Computed values

Within transition-state theory on r2SCAN+rVV10 (no better than guessing on published processes), the initial uptake of bis(cyclopentadienyl)cobalt after the inhibitor aniline (100 Pa; a full layer wherever it stays) on clean cobalt (0001) versus OH-terminated amorphous SiO2 (4.1 OH/nm²) (partial pressure of the precursor: 10 Pa) (remark: this method missed its lab check on sticking probabilities; first steps on ideal surfaces, not a film's selectivity; one patch of a glass that a learned potential made; the slab has a lower form; this approach missed its lab check on selectivity; uptake on Co(0001) may be too high) is found to have a log10[uptake rate on Co(0001) / uptake rate on SiO2] at 150 °C of -2.6, a log10[uptake rate on Co(0001) / uptake rate on SiO2] at 250 °C of -2.5 and a log10[uptake rate on Co(0001) / uptake rate on SiO2] at 350 °C of -2.2.